[DFT-r2SCAN] ordered In0.25Al0.75N (Cm), neutral hydrogen at an interstitial site (H_{i}), 32-atom cell, from the pure elements (remark: doubtful: it includes the strain energy of another functional's geometry): formation energy = 2.62 eV
[PBE+D3(BJ)] AsLi4P3Zn4 (P-43m): hole effective mass (harmonic mean over directions) = 0.206 mₑ
[DFT (LDA)] (100) HfO6Sr2Zr surface (I4/m), 11.5 Å film (remark: doubtful: it includes the strain energy of another functional's geometry): γ_surf = 1.52 J/m2
[DFT-PBEsol] ordered MoSe0.5Te1.5 (P3m1), bismuth substitutional on tellurium (Bi_{Te}) (site 6 of 6), 1 in 18 (remark: doubtful): M_tot per cell = 0.198 μ_B, maximum site-projected spin moment = 0.035 μ_B
[DFT-PBEsol] cubic GaN: unit-cell edge length a = 4.496 angstrom, mass density = 6.118 g cm⁻³, average distance from each atom to its closest neighbor = 1.947 angstrom, minimum nearest-neighbour distance = 1.947 angstrom [experiment: a = 4.52 Å (3C, 298 K), density 6.095 g/cm³ (zincblende)]
[DFT-r2SCAN] (010) NiPtRu2 surface (Cm), 5.3 Å film: WF = 4.79 eV
[DFT-PBEsol] HfN4O2Ti2Zr (P1): electron band mass = 1.41 mₑ
[DFT-PBE] CuPt-ordered GaP0.5As0.5 (R3m): unit-cell edge length a = 3.979 angstrom, lattice parameter c = 19.51 angstrom
[DFT (LDA)] AlGaInN3 (Cm): hole effective mass (harmonic mean over directions) = 0.455 mₑ
[DFT-PBEsol] InGaS3 (R3c), Si substituting for Ga, 1 in 8: unit-cell edge length a = 6.348 angstrom, lattice parameter c = 17.03 angstrom, average nearest-neighbor distance at the 6-coordinate dopant site = 2.399 angstrom, change in cell volume per atom = -0.108 %
[DFT-PBEsol] ordered Ge1.5Si1.5N4 (Pm): static relative permittivity = 9.1
[DFT-r2SCAN] Pd3In (Pm-3m) (remark: doubtful): DOS within ~0.4 eV of E_F = 0.628 states/eV per atom